With transition-state theory on r²SCAN+rVV10, we obtain for the reaction [C2H6N]* + HfCp2Me2 → Me* + [C2H6N]Hf(C5H5)2Me (HfCp2Me2 = bis(cyclopentadienyl)dimethylhafnium) at a full inhibitor layer of bis(dimethylamino)dimethylsilane (bound by SiMe2(NMe2)2 → SiC4H12N* + C2H6N*; 1.3 per nm²) on clean (110) surface of tungsten (1.48 nm² cell, gas at 10 Pa) (remark: not checked against measurements; with estimated vibrations) a base-10 logarithm of the per-site net rate in s⁻¹ at 150 °C, assuming no competing reactions of -18.1, a base-10 logarithm of the per-site net rate in s⁻¹ at 250 °C, assuming no competing reactions of -15.4 and a base-10 logarithm of the per-site net rate in s⁻¹ at 350 °C, assuming no competing reactions of -13.5.
With transition-state theory on optB88-vdW//r²SCAN+rVV10, we obtain for the reaction [C2H3O2]* + HfCl4 → Cl* + [C2H3O2]HfCl3 at a full inhibitor layer of acetic acid (bound by AcOH + OH* → C2H3O2* + H2O; 0.7 per nm²) on methylated amorphous SiO2 as a model for SiOCH, with 2.8 Si–CH3 nm⁻² and 1.4 OH nm⁻² (1.45 nm² cell, gas at 10 Pa) (remark: not checked against measurements; one patch of a glass that a learned potential made; the slab may have a lower form; with estimated vibrations) a base-10 logarithm of the per-site net rate in s⁻¹ at 150 °C, assuming no competing reactions of -4.1, a base-10 logarithm of the per-site net rate in s⁻¹ at 250 °C, assuming no competing reactions of -3.4 and a base-10 logarithm of the per-site net rate in s⁻¹ at 350 °C, assuming no competing reactions of -3.1.
With transition-state theory on HSE06-D3(BJ)//r²SCAN+rVV10, we obtain for the reaction OH* + AcOH → OAc* + H2O (AcOH = acetic acid) on wurtzite CoO(0001) with 5.7 bridging OH per nm² (a model of cobalt's native oxide) (1.40 nm² cell, gas at 10 Pa) (remark: r2SCAN+rVV10 missed its lab check on sticking probabilities; an upper limit; no saddle was found; with estimated vibrations) a base-10 logarithm of the per-site net rate in s⁻¹ at 150 °C, assuming no competing reactions of 4.5, a base-10 logarithm of the per-site net rate in s⁻¹ at 250 °C, assuming no competing reactions of 4.5, a base-10 logarithm of the per-site net rate in s⁻¹ at 350 °C, assuming no competing reactions of 4.4 and a base-10 logarithm of the per-site net rate in s⁻¹ at 450 °C, assuming no competing reactions of 4.4.
With transition-state theory on rev-vdW-DF2//r²SCAN+rVV10, we obtain for the reaction PhPO3H2 → C6H6O3P* + H* (by O-H scission; PhPO3H2 = phenylphosphonic acid) on clean (0001) surface of ruthenium (1.01 nm² cell, gas at 10 Pa) (remark: this method missed its lab check on sticking probabilities) a base-10 logarithm of the per-site net rate in s⁻¹ at 150 °C, assuming no competing reactions of 4.3, a base-10 logarithm of the per-site net rate in s⁻¹ at 250 °C, assuming no competing reactions of 4.3, a base-10 logarithm of the per-site net rate in s⁻¹ at 350 °C, assuming no competing reactions of 4.2 and a base-10 logarithm of the per-site net rate in s⁻¹ at 450 °C, assuming no competing reactions of 4.2.